Calculated properties

According to r2SCAN+rVV10//rev-vdW-DF2, SiH3Br adsorbed on Si-terminated ZrSi2(021) (axes c < a < b) (remark: the same calculation in rev-vdW-DF2 missed its lab check) has an E$_{ads}$ (negative if bound) of -0.53 eV and a formation energy E$_{f}$ with respect to gaseous SiH$_{4}$, HBr and H$_{2}$ of -1.30 eV.
According to r2SCAN with HSE06 band edges + a polaron self-interaction correction, La on Zr's site in HfZrO4 in P-1 (an ordered alloy) (remark: less sure for a partly filled d or f shell; a charge may not be stable; the host's gap may be too narrow; this method missed its lab check) has an acceptor ionization energy (-/0) of 1.00 eV and a (-/0) acceptor level below the conduction band of 4.38 eV.
At the optB88-vdW//rev-vdW-DF2 level, the SiH$_{2}$I$_{2}$ adsorbate on the Si termination of TiSi(210) (axis convention b < c < a) (remark: the same calculation in rev-vdW-DF2 missed its lab check; some starts fell apart, so it may be short-lived) shows an E$_{ads}$ (negative if bound) of -2.01 eV and a formation energy E$_{f}$ with respect to gaseous HI, SiH$_{4}$ and H$_{2}$ of -3.38 eV.
According to r²SCAN, N on O's site next to N on O's site in InGaZnO4 in P2/m (Ga and Zn ordered in rows, charge +2, C1 symmetry, local vibrational mode: the only one, mainly a stretch of N-N) (remark: its lab check passed, but had no case like this; the ground state's spin is unsure) has a harmonic frequency of 1348 cm-1 and a harmonic vibrational wavenumber after double ¹⁴N → ¹⁵N substitution of the defect's two N atoms of 1303 cm-1.
According to r2SCAN+rVV10 on rescaled PBEsol geometries, the [010] step on the (100) surface of metallic rhodium in Fm$\bar{3}$m (one atomic layer in height, derived from (501) without reconstruction, steps separated by terraces of width 9.4 Å) (remark: such dipoles came out smaller than the few measured ones) has a step dipole per period along the edge (positive values lower the work function) of 0.241 D.
According to r2SCAN+rVV10, the reaction N-H* + Ru(tmm)(CO)3 → N-Ru(CO)3(tmm·H)* (Ru(tmm)(CO)3 = tricarbonyl(trimethylenemethane)ruthenium) at a full inhibitor layer of HCOOH (bound by HCOOH + NH2* → CHO2* + NH3; 4.3 per nm²), less one molecule per cell, on NH$_{2}$/NH-terminated amorphous Si$_{3}$N$_{4}$ (4.3 NH$_{2}$/nm², 4.3 NH/nm²) (1.16 nm² surface unit cell) (remark: not checked against measurements; its edge-sharing tetrahedra may be unusually reactive; one patch of a glass that a learned potential made; the slab has a lower form) has a reaction energy from the separated reactants to the adsorbed products of -0.05 eV.
At the r2SCAN+rVV10 with HSE06 band edges level, ruthenium at the indium position in zinc-blende indium(III) phosphide in F$\bar{4}$3m shows a zero-phonon transition energy for hole capture by the q = 0 defect of 0.89 eV, a relaxation energy for hole capture in charge state 0 of 0.17 eV, an average vibrational quantum for hole capture by a center of charge 0 of 26 meV, a lower bound on the Huang–Rhys factor S for hole capture in charge state 0 of 6.5, a classical barrier height E$_{b}$ for nonradiative h⁺ capture at q = 0 of 0.74 eV and a luminescence band width at 300 K for capture of a hole by the defect with charge 0 of 0.23 eV.
At the HSE06 level, Zn on Ce's site in ceria (CeO2) in Fm-3m (with the pure elements as reservoirs) (remark: a hybrid suits this metal reservoir poorly; not checked against measurements) shows a formation energy ΔE$_{f}$ with the Fermi level at the center of the bandgap of 10.69 eV, a defect charge state q (E$_{F}$ at midgap) of -2 e, a formation energy (charge +4, Fermi level at VBM) of 5.70 eV, a formation energy (charge +3, Fermi level at VBM) of 6.73 eV, a formation energy (charge +2, Fermi level at VBM) of 7.97 eV and a formation energy (charge +1, Fermi level at VBM) of 9.28 eV.
At the r2SCAN+rVV10 level, the (010) surface of β-Ga$_{2}$O$_{3}$, hydroxylated with 5.8 terminal and 5.8 bridging OH groups per nm², following adsorption of 2.9 HCl per nm² (surface unit cell of 1.37 nm²) shows a number of severed backbonds in the slab cell of 0.0.
According to ωB97M-V/SMD//B3LYP-D4 with no outer waters, the aqueous conversion of [Ge(OH)2(H2O)] (trigonal pyramidal, singlet) to [Ge(OH)2] (bent, singlet) (any H2O consumed or released counted as liquid water) (remark: not checked against measurements) has a ΔG°(25 °C) of 2.5 kJ mol⁻¹.
At the r²SCAN level, 1/3[$\bar{1}$2$\bar{1}$0](10$\bar{1}$0) slip in gallium(III) nitride in P6$_{3}$mc (slip between atomic layers separated by 1.84 Å) shows a modulus of the Burgers vector for this slip of 3.184 Å.
According to HSE06 on r2SCAN geometries, a Zn atom (bonded to 4 O; 3.31 Å from the defect) at an O vacancy (charge 0; the missing O was bonded to 1 In and 2 Ga; nearest metals Ga at 1.4 Å, In at 1.7 Å, Ga at 2.9 Å, Zn at 3.3 Å and Ga at 3.4 Å) in amorphous InGaZnO_x (In/Ga/Zn molar ratio 1/2/1) (remark: such values missed their lab check; a learned potential made the glass) has a nuclear quadrupole coupling constant C_Q of ⁶⁷Zn of -18.9 MHz.